A neutral tantalum vacancy in KTaO3 in P4/mmm (biaxial ε∥ = -1% on (001), 30 atoms/cell) was studied in PBE, where its average outward displacement of the defect's nearest neighbors equals 0.096 angstrom and its maximum host-atom displacement equals 0.166 angstrom.
Within HSE03, the (110) surface of zinc-blende AlP in F-43m (9.7 Å film) is found to have an ionization potential (IP) of 6.08 eV.
Within PBEsol, TiPdZn2 in P4/mmm is found to have a density of states N(E) averaged over approximately EF ± 0.2 eV of 0.803 states/eV per atom and an average vF of 3.439 10⁵ m/s.
Within r2SCAN, ordered Zn0.5Hg0.5S0.5Te0.5(11-20) in P3m1 (4.3 Å thick film) is found to have an average nearest-neighbour interatomic distance of 2.383 angstrom, a vertical distance between the film's topmost and bottommost nuclei of 2.741 angstrom and a shortest nearest-neighbor distance of 2.249 angstrom.